| Compound | System | Method | Remark | Result |
|---|---|---|---|---|
| amorphous InGaZnO$_4$ with a low mass density of 4.75 g cm⁻³ | O atom (bonded to 1 In, 1 Ga and 2 Zn; 3.30 Å from the defect) at an O vacancy (charge 0; the missing O was bonded to 1 In, 2 Ga and 1 Zn; nearest metals Ga at 1.6 Å, In at 2.1 Å, Ga at 2.2 Å, Zn at 2.5 Å and Ga at 2.9 Å) | HSE06 on r²SCAN geometries | such values missed their lab check; a learned potential made the glass | quadrupole coupling C_Q of ¹⁷O 2.56 MHz |
| In-Ga-Zn oxide (amorphous, 3:1:1 metal atomic ratio) | O atom (bonded to 1 In, 1 Ga and 2 Zn; 3.94 Å from the defect) at interstitial H (charge -1; as H on metal; nearest metals In at 1.9 Å, In at 1.9 Å, Ga at 2.7 Å, Zn at 3.0 Å and Zn at 3.0 Å) | r2SCAN meta-GGA | such values missed their lab check; a learned potential made the glass; usually not the lowest form at this charge; includes a lasting rearrangement of the glass | quadrupole coupling C_Q of ¹⁷O -3.44 MHz; field-gradient asymmetry η 0.55 |